First-principles data

HSE06 on r2SCAN geometries run on amorphous oxide with a metal composition of In:Ga:Zn = 5:1:6, In atom (bonded to 6 O; 3.82 Å from the defect) at interstitial H (charge -1; as H on metal; nearest metals Zn at 1.6 Å, In at 2.0 Å, In at 3.3 Å, In at 3.3 Å and Zn at 3.4 Å) (remark: such values missed their lab check, which had only other elements; a learned potential made the glass; usually not the lowest form at this charge) finished: nuclear quadrupole interaction constant C_Q(¹¹⁵In) = 185 MHz